[DFT-PBEsol] NiSiAs (space group F-43m), (110) surface, 9.9 Å film: density of states N(E) averaged over approximately E_F ± 0.2 eV = 0.456 states/eV per atom
[DFT (LDA)] Cu, (001) film, about 11 Å thick, with Pt for the outermost Cu (remark: doubtful): density of states N(E) averaged over approximately E_F ± 0.2 eV = 0.636 states/eV per atom
[DFT-PBE] Li (elemental lithium), (0001)-cut slab, about 10 Å thick: density of states N(E) averaged over approximately E_F ± 0.2 eV = 0.496 states/eV per atom
[PBE+D3(BJ)] HfTaS2Te2 (space group P2/m), sheet, 2 layers: density of states N(E) averaged over approximately E_F ± 0.2 eV = 0.506 states/eV per atom
[DFT (LDA)] 2H-tantalum disulphide: density of states N(E) averaged over approximately E_F ± 0.2 eV = 0.764 states/eV per atom
[PBE+D3(BJ)] hcp Ag (space group P63/mmc), (0001) surface, 11.7 Å film (remark: doubtful): density of states N(E) averaged over approximately E_F ± 0.2 eV = 0.287 states/eV per atom
[vdW-DF-C09] tetragonal Mn₂NiPd (space group #123), (1 1 0) face, 4.1 Å film: density of states N(E) averaged over approximately E_F ± 0.2 eV = 0.584 states/eV per atom, spin polarisation in the vicinity of the Fermi level = -23.17 %, max. atomic spin moment m_s = 3.893 μB
[DFT-PBEsol] tetragonal AuCoPb₄ (space group #97), (1 0 0) face, 10.3 Å film: density of states N(E) averaged over approximately E_F ± 0.2 eV = 0.746 states/eV per atom
[DFT (LDA)] ZrMoS4 (space group Pmmn), sheet, 1 layer: density of states N(E) averaged over approximately E_F ± 0.2 eV = 0.604 states/eV per atom
[PW91] rhombohedral CNTi₂ (space group #166), (10-10) face, 5.2 Å film: density of states N(E) averaged over approximately E_F ± 0.2 eV = 0.631 states/eV per atom
[DFT-PBEsol] Sc5N4P (space group I4/m): density of states N(E) averaged over approximately E_F ± 0.2 eV = 0.071 states/eV per atom
[DFT-PBEsol] hexagonal tantalum disilicide, (0001) face, 10.9 Å film: density of states N(E) averaged over approximately E_F ± 0.2 eV = 0.711 states/eV per atom
[DFT-PBEsol] tetragonal NbO₄V (space group #109), (1 1 0) face, 7.0 Å film: density of states N(E) averaged over approximately E_F ± 0.2 eV = 0.499 states/eV per atom, spin polarisation in the vicinity of the Fermi level = 85.49 %, max. atomic spin moment m_s = 1.000 μB
[DFT (LDA)] trigonal MoN₂V (space group #164), (10-10) face, 4.9 Å film: density of states N(E) averaged over approximately E_F ± 0.2 eV = 0.544 states/eV per atom
[WC] orthorhombic Fe₂NiPt (space group #47), (1 1 0) face, 6.4 Å film: density of states N(E) averaged over approximately E_F ± 0.2 eV = 0.866 states/eV per atom, spin polarisation in the vicinity of the Fermi level = -61.36 %, max. atomic spin moment m_s = 2.988 μB
[r2SCAN+SOC] trigonal platinum dibismuthide (space group #157): density of states N(E) averaged over approximately E_F ± 0.2 eV = 0.304 states/eV per atom
[revPBE] TiMo (space group Cmmm), (010) surface, 11.6 Å film: density of states N(E) averaged over approximately E_F ± 0.2 eV = 1.243 states/eV per atom
[DFT-PBE] inverse Heusler Mn₂RuSi (remark: doubtful): density of states N(E) averaged over approximately E_F ± 0.2 eV = 0.310 states/eV per atom, Fermi-surface average of v_F = 2.425 10⁵ m/s, spin polarisation in the vicinity of the Fermi level = 89.08 %, max. atomic spin moment m_s = 2.526 μB
[DFT (LDA)] HfSnS2Se2 (space group P2/m): density of states N(E) averaged over approximately E_F ± 0.2 eV = 0.215 states/eV per atom
[DFT-r2SCAN] trigonal Ag₂Au (space group #164), (0001) face, 14.5 Å film: density of states N(E) averaged over approximately E_F ± 0.2 eV = 0.280 states/eV per atom
[RPBE] hexagonal MoP (molybdenum monophosphide) (space group #187), (11-20) face, 4.9 Å film: density of states N(E) averaged over approximately E_F ± 0.2 eV = 0.403 states/eV per atom
[DFT-PBE] orthorhombic Al₂ScV (space group #47): density of states N(E) averaged over approximately E_F ± 0.2 eV = 0.820 states/eV per atom, Fermi-surface average of v_F = 2.772 10⁵ m/s
[DFT-PBE] monoclinic Ti₂W₃ (space group #12): density of states N(E) averaged over approximately E_F ± 0.2 eV = 1.091 states/eV per atom
[DFT-PBE] cubic MgSr (space group #221): density of states N(E) averaged over approximately E_F ± 0.2 eV = 0.904 states/eV per atom, Fermi-surface average of v_F = 4.698 10⁵ m/s